* Hf3CN2 [P-62m, no. 189]: r²SCAN calculated band-gap energy 0.0 eV
* Y4Rh3Pd [P4/mmm, no. 123]: HSE calculated band-gap energy 0.0 eV
* Ca5AsP7 [Cm]: GGA-PBEsol calculated band-gap energy 0.9 eV
* PtPbSeTe [Amm2, no. 38]: rev-vdW-DF2 calculated band-gap energy 0.0 eV